## TaNbC2 in C2/m, C2/m order
DFT-PBEsol results
density of states within about 0.4 eV of the Fermi level: 0.335 states/eV per atom
energy relative to the Cm order: 0.650 meV/atom

## CaAg2Se4 in I41/a
GAM results
density of states within about 0.4 eV of the Fermi level: 0.376 states/eV per atom